Within LAK on r2SCAN geometries, an In atom (neighbours O at 2.10, 2.10, 2.12, 2.22 and 2.33 Å; nearest metal Zn at 2.95 Å; 2.51 Å from the defect) at an O vacancy (charge +1; the missing O was bonded to 1 In and 3 Ga; nearest metals Ga at 2.0 Å, Ga at 2.3 Å, Ga at 2.4 Å, In at 2.5 Å and Ga at 3.7 Å) in am-InGaZnO4 (remark: a learned potential made the glass; it may ionize in a larger cell; this form is never the stable one in HSE06) is found to have a s-orbital spin population in the atom's PAW sphere of 0.003 electrons, a p-electron spin moment of the atom within its PAW sphere of 0.000 electrons and an on-site d spin population (PAW sphere) of 0.001 electrons.
the gas-phase dissociative electron attachment e⁻ + ZnMe(NEt2) → Zn(NEt2) + CH3⁻ was studied in ωB97M-V//ωB97X-D3(BJ) (remark: not checked against measurements), where its 0 K thermochemical threshold energy equals 3.26 eV.
Within r2SCAN with HSE06 band edges, K in an interstitial position in monoclinic O2Zr (No. 14) (remark: a lower state may be missing; a further charge may be stable) is found to have a max. stable charge state q of 1 e and a lowest thermodynamically stable charge state of 0.00 e.
Within r²SCAN, an Ag atom occupying a Ta lattice site in tetragonal N5Ta4 (No. 87) (rich limits from the elemental reference phases or the onset of spontaneous vacancy formation, neglecting secondary compound phases) (remark: not checked against measurements) is found to have an Ag impurity formation energy in the Ta-rich limit, referenced to bulk Ag of 5.07 eV and an Ag impurity formation energy in the N-rich limit, referenced to bulk Ag of 3.11 eV.
Within one-shot HSE06 on r2SCAN+rVV10 orbitals and geometries, the 8-cation-layer CeO2(110) slab (fluorite, Fm-3m) in vacuum (1 × (O → 2 Cl) per face per cell, cell area 42 Å²) (remark: not checked against measurements; one-shot gaps come out too wide in this compound; the k-mesh can miss a band edge) is found to have an Eea averaged over the two sides of 4.72 eV and a computed band gap (counting any surface states) of 4.0 eV.
a freestanding rutile-type TiO2 (P42/mnm) nanosheet with (100) faces and a thickness of 3 cation layers (clean slab) was studied in PBEsol on r2SCAN+rVV10 geometries (remark: not checked against measurements; these methods wrongly put other TiO2 phases below rutile), where its ΔE vs. bulk rutile (P42/mnm) equals 520.6 meV per cation.
the gas-phase formation of Ti(NH2NH)Br3 and HBr from TiBr4 and N2H4 by protonolysis was studied in r2SCAN-D4//ωB97X-D3(BJ) (remark: the same calculation in ωB97M-V missed its lab check on activation energies; one step's saddle wasn't found in DFT), where its enthalpy change at 298 K from the separated reactants to the singlet activated complex of step 2 of 2 equals -26.4 kJ mol⁻¹.
The band of the rock of CH3 bonded to O (16 modes per cell) on (101) surface of α-cristobalite SiO2 with 4.9 OCH3 groups per nm² (in-plane cell area of 1.6 nm²) was studied in PBEsol (remark: such values missed their lab check in r2SCAN+rVV10), where its harmonic band position averaged over modes with intensities as weights equals 1176 cm⁻¹.
Within r2SCAN+rVV10, pseudomorphic V on Hf(0001) (1 monolayer) (remark: the slab's magnetism may be an artefact) is found to have an electronic work function (EWF) of 3.38 eV, a shortest interfacial bond length to substrate Hf of 2.76 Å, a magnitude of the Hirshfeld spin moment per top-layer atom of 2.55 μ_B and a first moment of the top layer's d-projected DOS relative to EF of 0.96 eV.
The reaction Ru(C6H6)(chd) → Ru(chd)* + C6H6* (Ru(C6H6)(chd) = (benzene)(1,3-cyclohexadiene)ruthenium) at a full inhibitor layer of acetic acid (bound by AcOH → C2H3O2* + ½ H2; 5.6 per nm²), less one molecule per cell, on clean TiN(100) surface (at a gas pressure of 10 Pa, in a 1.78 nm² simulation cell) was studied in transition-state theory on optB88-vdW//r2SCAN+rVV10 (remark: not checked against measurements; a by-product's leaving isn't counted; from a constrained structure, not a true saddle; its electronic state is in doubt; the product can fall back, so it assumes a further step that takes 1 s; with estimated vibrations), where its log10 of the net rate per site in s⁻¹ at 150 °C, ignoring competing reactions equals -0.9, its log10 of the net rate per site in s⁻¹ at 250 °C, ignoring competing reactions equals -3.1 and its log10 of the net rate per site in s⁻¹ at 350 °C, ignoring competing reactions equals -4.6.
Within r2SCAN+rVV10, Ce-doped tetragonal Hf0.5Zr0.5O2 (P42/nmc) with 6.25% of the cation sites substituted (-2% biaxial strain relative to the polar phase's (001) plane, lowest-energy orientation for this phase, one Hf15Zr15Ce2O64 SQS cell) is found to have an average Born effective charge of Ce of 5.39 e, an average Born effective charge of Hf of 5.37 e, an average Born effective charge of Zr of 5.47 e and an average Born effective charge of O of -2.71 e.
Within r2SCAN + Landauer transport, the asymmetric 40.5° grain boundary (5 -14 3)/(-5 -13 6) (Σ23) in bcc Nb (remark: this method missed its lab check; may depend on the cell's size; a form of nearly equal energy has another resistance) is found to have a specific resistance (resistance × area) of 0.782 fΩ m², a R̄ (incident from (5 -14 3) grain) of 60.0 %, a R̄ (incident from (-5 -13 6) grain) of 59.6 % and a Landauer–Büttiker conductance per unit area of 0.7644 ×10¹⁵ S/m².
Within HSE06, H on O's site in monoclinic HfO2 (P21/c) (threefold O site, charge -1, H relaxed off the site) (remark: rough, as an atom is too loosely held to be harmonic) is found to have a smallest eigenvalue of the on-site force-constant matrix of H of 1.8 eV/Å², an intermediate principal value of the onsite force-constant tensor Φii of the hydrogen atom of 4.4 eV/Å² and a H self-force constant along the stiffest principal axis of 7.4 eV/Å².
Within ωB97M-V//ωB97X-D3(BJ), the gas-phase dissociation NbMe⁺ → Nb⁺ + CH3 (remark: not checked against measurements; an atom's spin-orbit lowering may be too small) is found to have an energy change on dissociation at 0 K of 2.51 eV.
Within HSE06, a Si vacancy near the interface of SiO2 on 4H-SiC(11-20) (interface 2, 6.8 Å deep in SiC (4H polytype), site with C coordination number 4) (remark: one site in one model; the defect moves or rebonds away from this site) is found to have a net spin magnetic moment in charge state +2 of 0.00 μ_B and a shortest distance between C atoms on opposite sides of the vacancy, charge state +2 of 1.51 Å.
A C atom (in C8H10O2Ru; bonded to 3 C and Ru; one of 2 alike) of the adsorbed product of the step Ru(dmbd)(CO)3 → Ru(dmbd)(CO)2* + CO (dmbd = 2,3-dimethylbutadiene) on β-Si3N4(0001) with 6.0 NH2 and 6.0 NH per nm² (coverage 0.67 per nm²) was studied in HSE06 ΔSCF on r2SCAN+rVV10 geometries (remark: its lab check passed, but had no case like this; the product may have lower forms), where its EB(C 1s) (adsorbate-free surface E_vac = 0, calibrated to one experimental line) equals 289.02 eV.
Within ωB97M-V//ωB97X-D3(BJ), the gas-phase dissociative electron attachment e⁻ + AlMe(acac) → Al(acac)⁻ + CH3 (acac: acetylacetonato) (remark: not checked against measurements) is found to have a 0 K thermochemical threshold energy of 1.17 eV.
The reaction H(g) + Cl* → HCl(g) (abstraction by a radical) at a surface Si atom that is rebonded to a step on Cl-covered Si(001)-2×1 with rebonded SB steps (4.73 nm² cell) was studied in HSE06-D3(BJ)//r2SCAN+rVV10 (remark: r2SCAN+rVV10 missed its lab check on barriers), where its Ea (relative to the adsorbed state) equals 0.37 eV, its energy of the transition state above the separated reactants equals 0.34 eV, its reverse barrier from the adsorbed products equals 0.84 eV and its overall energy barrier including desorption (largest rise from any state to a later one) equals 0.37 eV.
Within RPBE//rev-vdW-DF2, CH3CCH adsorbed on the Si-terminated (10-11) surface of hexagonal MoSi2 (remark: the same calculation in rev-vdW-DF2 missed its lab check) is found to have an adsorption energy ΔE_ads (exothermic negative) of -1.71 eV and a formation energy with CH4(g) and H2(g) as reference states of 3.26 eV.
the gas-phase dissociative electron attachment e⁻ + MoCl3(NMe2) → MoCl2(NMe2)⁻ + Cl was studied in r2SCAN-D4//ωB97X-D3(BJ) (remark: not checked against measurements), where its 0 K thermochemical threshold energy equals 2.41 eV.
the coincidence interface of Si-terminated CoSi2(111) with bcc Ta(110) (matched at 5:8 surface cells, rotated by 24.7°, Ta strained by 0.5% and -1.5%) was studied in PBEsol (remark: the same calculation in r2SCAN missed its lab check; an idealized interface), where its work of adhesion of the interface equals 3.98 J m⁻².
Within transition-state theory on PBEsol, a single Ru adatom on the Ru/Cu(100) surface alloy with 25% Ru in the top layer (remark: not checked against measurements; the added element's arrangement is assumed; the prefactor is assumed, and may be tenfold off) is found to have a kex per path, adatom ↔ surface atom (T = 25 °C) of 790000 s⁻¹, a kex per path, adatom ↔ surface atom (T = 100 °C) of 1.8e+07 s⁻¹, a kex per path, adatom ↔ surface atom (T = 250 °C) of 6.5e+08 s⁻¹ and a kex per path, adatom ↔ surface atom (T = 400 °C) of 4.7e+09 s⁻¹.
Within r2SCAN+rVV10, H2 adsorbed on amorphous WO3 with 4.1 OH per nm² (a model of tungsten's native oxide), carrying the product of O-H* + MoO2Cl2 → O-MoO2Cl* + HCl (A = 1.46 nm² per cell) (remark: not checked against measurements; one patch of a glass that a learned potential made; the precursor's own reaction is doubtful) is found to have a molecular ΔE_ads (negative for binding) of -0.03 eV.
wurtzite Al0.83Sc0.17N alloyed with Ga at 16.7% of the cation sites (stress-free, Al32Sc8Ga8N48 SQS supercell, one configuration, monodomain) was studied in LDA (remark: not checked against measurements), where its e33 equals 1.91 C m⁻², its e31 equals -0.70 C m⁻², its e15 equals -0.33 C m⁻² and its piezoelectric modulus e31,f of a laterally clamped film equals -1.56 C m⁻².